Calculated properties

MACE-MPA-0 (machine-learned potential) gives Y2Ni3InGe4 (space group P-4m2) a Voigt–Reuss–Hill shear modulus of 42.17 GPa, a polycrystalline Young's modulus (Hill) of 111.3 GPa, a C11 of 152.5 GPa, a C12 of 59.46 GPa, a C13 of 82.15 GPa and a C33 of 182.3 GPa. PET-OMat-S (machine-learned potential) predicts that trigonal CuNi2Ir3 (space group P3m1) has a Voigt–Reuss–Hill shear modulus of 98.65 GPa, a polycrystalline Young's modulus (Hill) of 260.4 GPa, a C11 of 424.0 GPa, a C12 of 177.8 GPa, a C13 of 151.3 GPa and a C33 of 367.0 GPa. r2SCAN predicts that tetragonal CdCuAgSiSe4 (space group I-4) has a Voigt–Reuss–Hill shear modulus of 19.92 GPa, a polycrystalline Young's modulus (Hill) of 53.90 GPa, a C11 of 81.30 GPa, a C12 of 54.77 GPa and a C13 of 51.97 GPa. PET-OMat-S (machine-learned potential) gives Ti4Mn (space group I4/m) a Voigt–Reuss–Hill shear modulus of 40.81 GPa, a polycrystalline Young's modulus (Hill) of 110.2 GPa, a C11 of 178.9 GPa, a C12 of 96.96 GPa, a C13 of 81.84 GPa and a C33 of 224.4 GPa. MACE-MPA-0 (machine-learned potential) gives Al6N2P3Sb (space group Pm) a Voigt–Reuss–Hill shear modulus of 36.80 GPa, a polycrystalline Young's modulus (Hill) of 97.63 GPa, a Poisson's ratio from the Hill-averaged bulk and shear moduli of 0.327, a longitudinal wave speed cL in a polycrystal of 6.712 km/s, a polycrystalline transverse sound velocity of 3.407 km/s and a Debye temperature ΘD from the average sound velocity of 436.6 K. PET-OMat-S (machine-learned potential) predicts that tetragonal Co2PtAl5 (space group I4/mmm) has a Voigt–Reuss–Hill shear modulus of 62.34 GPa, a polycrystalline Young's modulus (Hill) of 163.5 GPa, a C11 of 252.4 GPa, a C12 of 90.74 GPa, a C13 of 114.5 GPa and a C33 of 171.0 GPa. SevenNet-0+D3(BJ) (machine-learned potential) predicts that orthorhombic MgLi2Cl2Br2 (space group Cmmm) has a Voigt–Reuss–Hill shear modulus of 17.14 GPa, a polycrystalline Young's modulus (Hill) of 44.01 GPa, a Poisson's ratio from the Hill-averaged bulk and shear moduli of 0.283, a longitudinal wave speed cL in a polycrystal of 4.244 km/s, a polycrystalline transverse sound velocity of 2.333 km/s and a Debye temperature ΘD from the average sound velocity of 284.1 K. MACE-MPA-0 (machine-learned potential) predicts that MnFe2B4 (space group Immm) has a Voigt–Reuss–Hill shear modulus of 194.4 GPa, a polycrystalline Young's modulus (Hill) of 463.5 GPa, a Poisson's ratio from the Hill-averaged bulk and shear moduli of 0.192, a longitudinal wave speed cL in a polycrystal of 8.676 km/s, a polycrystalline transverse sound velocity of 5.355 km/s and a Debye temperature ΘD from the average sound velocity of 904.8 K. PBEsol gives hexagonal Ga4SiC4 (space group P6_3mc) a Voigt–Reuss–Hill shear modulus of 115.6 GPa, a polycrystalline Young's modulus (Hill) of 279.0 GPa, a C11 of 358.4 GPa, a C12 of 111.0 GPa and a C13 of 53.69 GPa. MACE-MPA-0 (machine-learned potential) gives rhombohedral Al2Co3 (space group R-3m) a Voigt–Reuss–Hill shear modulus of 40.49 GPa, a polycrystalline Young's modulus (Hill) of 110.1 GPa, a C11 of 218.2 GPa, a C12 of 125.2 GPa, a C13 of 53.91 GPa and a C33 of 270.8 GPa. PET-OMat-S (machine-learned potential) predicts that antiperovskite Sc3InN (space group Pm-3m) has a Voigt–Reuss–Hill shear modulus of 83.42 GPa, a polycrystalline Young's modulus (Hill) of 197.7 GPa, a C11 of 209.8 GPa, a C12 of 51.85 GPa, a C44 of 86.52 GPa and a Poisson's ratio from the Hill-averaged bulk and shear moduli of 0.185. LDA gives hexagonal Li6AsP (space group P-6m2) a Voigt–Reuss–Hill shear modulus of 35.76 GPa, a polycrystalline Young's modulus (Hill) of 83.44 GPa, a C11 of 104.4 GPa, a C12 of 22.98 GPa and a C13 of 3.42 GPa. r2SCAN gives vacancy-ordered double perovskite cesium hexabromoplatinate a Voigt–Reuss–Hill shear modulus of 6.76 GPa, a polycrystalline Young's modulus (Hill) of 16.98 GPa, a C11 of 18.27 GPa, a C12 of 8.29 GPa and a C44 of 8.28 GPa. PET-MAD-S 1.6 (machine-learned potential) gives orthorhombic Cu2Rb2STe (space group Amm2) a Voigt–Reuss–Hill shear modulus of 7.11 GPa, a polycrystalline Young's modulus (Hill) of 18.61 GPa, a Poisson's ratio from the Hill-averaged bulk and shear moduli of 0.310, a longitudinal wave speed cL in a polycrystal of 2.638 km/s, a polycrystalline transverse sound velocity of 1.385 km/s and a Debye temperature ΘD from the average sound velocity of 142.1 K. SevenNet-l3i5 (machine-learned potential) predicts that tetragonal Ag3ZnCu2Gd6 (space group I4mm) has a Voigt–Reuss–Hill shear modulus of 21.67 GPa, a polycrystalline Young's modulus (Hill) of 58.35 GPa, a C11 of 96.85 GPa, a C12 of 39.00 GPa, a C13 of 52.84 GPa and a C33 of 87.87 GPa. MACE-MPA-0 (machine-learned potential) predicts that monoclinic HgPbSe2 (space group C2/m) has a Voigt–Reuss–Hill shear modulus of 10.41 GPa, a polycrystalline Young's modulus (Hill) of 29.00 GPa, a Poisson's ratio from the Hill-averaged bulk and shear moduli of 0.393, a longitudinal wave speed cL in a polycrystal of 2.608 km/s, a polycrystalline transverse sound velocity of 1.095 km/s and a Debye temperature ΘD from the average sound velocity of 122.8 K. SevenNet-l3i5 (machine-learned potential) gives rhombohedral PtNb7 (space group R-3m) a Voigt–Reuss–Hill shear modulus of 23.42 GPa, a polycrystalline Young's modulus (Hill) of 67.43 GPa, a C11 of 215.9 GPa, a C12 of 164.3 GPa, a C13 of 174.7 GPa and a C33 of 212.5 GPa. PET-OMat-S (machine-learned potential) gives rhombohedral BiCsS2 (space group R3m) a Voigt–Reuss–Hill shear modulus of 18.10 GPa, a polycrystalline Young's modulus (Hill) of 46.39 GPa, a C11 of 59.21 GPa, a C12 of 22.01 GPa, a C13 of 22.41 GPa and a C33 of 67.46 GPa. PBEsol predicts that monoclinic CrNa3H6 (space group C2/m) has a Voigt–Reuss–Hill shear modulus of 17.63 GPa, a polycrystalline Young's modulus (Hill) of 44.99 GPa, a maximum spin magnetic moment on a single atom of 2.825 μB, a Poisson's ratio from the Hill-averaged bulk and shear moduli of 0.276, a longitudinal wave speed cL in a polycrystal of 5.472 km/s and a polycrystalline transverse sound velocity of 3.042 km/s. PBEsol predicts that Na2Mo2O7 (space group P-1) has a Voigt–Reuss–Hill shear modulus of 10.12 GPa, a polycrystalline Young's modulus (Hill) of 28.28 GPa, a Poisson's ratio from the Hill-averaged bulk and shear moduli of 0.397, a longitudinal wave speed cL in a polycrystal of 4.014 km/s and a polycrystalline transverse sound velocity of 1.658 km/s. r2SCAN gives chalcopyrite BeCN2 a Voigt–Reuss–Hill shear modulus of 306.6 GPa, a polycrystalline Young's modulus (Hill) of 702.5 GPa, a C11 of 659.0 GPa, a C12 of 104.6 GPa and a C13 of 213.1 GPa. MACE-MPA-0 (machine-learned potential) gives monoclinic HgZnBeSe3 (space group Cm) a Voigt–Reuss–Hill shear modulus of 26.16 GPa, a polycrystalline Young's modulus (Hill) of 68.30 GPa, a Poisson's ratio from the Hill-averaged bulk and shear moduli of 0.305, a longitudinal wave speed cL in a polycrystal of 3.921 km/s, a polycrystalline transverse sound velocity of 2.075 km/s and a Debye temperature ΘD from the average sound velocity of 241.7 K. PET-MAD-S 1.6 (machine-learned potential) gives Ir3RhAl4 (space group P2/m) a Voigt–Reuss–Hill shear modulus of 94.85 GPa, a polycrystalline Young's modulus (Hill) of 245.0 GPa, a Poisson's ratio from the Hill-averaged bulk and shear moduli of 0.291, a longitudinal wave speed cL in a polycrystal of 5.220 km/s, a polycrystalline transverse sound velocity of 2.832 km/s and a Debye temperature ΘD from the average sound velocity of 392.0 K. r2SCAN gives Ca2AuP (space group R3m) a Voigt–Reuss–Hill shear modulus of 19.27 GPa, a polycrystalline Young's modulus (Hill) of 49.88 GPa, a C11 of 73.05 GPa, a C12 of 29.79 GPa and a C13 of 24.59 GPa.